crystal, system, functional, remark, isotropic ²⁹Si hyperfine coupling a [MHz], axial ²⁹Si hyperfine coupling b (A∥ = a + 2b) [MHz]
diamond cubic silicon, "defect pair of substitutional gallium and interstitial manganese, charge +1, spin 5/2, about C3v symmetry, nucleus: Si with 4 Si at 2.34 to 2.36 Å, 4.86 Å from the atom with the most spin, mean of 3 alike", DD-PBE0 on HSE06 geometries, the isotropic part lacks core polarization, -4.05, -0.95
4H-silicon carbide, "defect pair of a nitrogen dopant on a carbon site and silicon on the carbon site, 4H polytype, charge 0, spin 1/2, on the hexagonal site of C and the quasi-cubic site of C, about Cs symmetry, nucleus: Si with 3 C at 1.87 to 1.90 Å and 1 N at 1.88 Å, 2.78 Å from the atom with the most spin", r2SCAN on HSE06 geometries, this charge is never the stable one; the isotropic part lacks core polarization, -9.36, -6.93
alpha-quartz silicon dioxide, "defect pair of a zirconium dopant on a silicon site and interstitial sodium, charge 0, spin 1/2, about C1 symmetry, nucleus: Si with 4 O at 1.58 to 1.63 Å, 3.32 Å from the atom with the most spin", HSE06, this charge is never the stable one; the isotropic part lacks core polarization, -8.24, -0.71